SnHgZn2Te2Se2 (space group P1) was studied in DD-RSH-CAM, where its computed VBM–CBM gap equals 1.3 eV.

In2AlN2As (space group P3m1) ((0001) plane strained biaxially by -2%) was studied in DFT-r2SCAN, where its computed VBM–CBM gap equals 0.0 eV.

Within r2SCAN+D3(BJ), SeO2 (space group Pmc2_1) (4 GPa) is found to have a computed VBM–CBM gap of 4.1 eV.

Within DD-RSH-CAM, C3H12TlN (space group R3m) (3 GPa) is found to have a computed VBM–CBM gap of 7.2 eV.

Within PBEsol0, C5H3I2N (space group Fmm2) is found to have a computed VBM–CBM gap of 4.8 eV.

Within GW (G0W0@r2SCAN), GaAlBSb3 (space group Cm) (P1 order with 57% unlike pairs) is found to have a computed VBM–CBM gap of 0.8 eV.

Pu3Cd (space group P4mm) was studied in rMS-RPBEl, where its computed VBM–CBM gap equals 0.0 eV.

NbW2S4Se2 (space group P-3m1) was studied in r2SCAN+rVV10, where its computed VBM–CBM gap equals 0.0 eV.